Calculated properties

Within GGA-PBEsol, a large monolayer island on the (111) surface of Ni (Fm-3m) (unreconstructed, Wulff shape at 0 K from the A step (close-packed, with a square microfacet), the B step (close-packed, with a triangular microfacet) and the open step along [11-2]) (remark: the same calculation in r2SCAN+rVV10 missed its lab check) is found to have an island aspect ratio (maximum width/minimum width) of 1.15, a fraction of the island perimeter made up of A steps of 44 %, an island perimeter fraction L_B/L_total of B steps of 54 % and a fraction of the island perimeter made up of open steps along [11-2] of 2 %.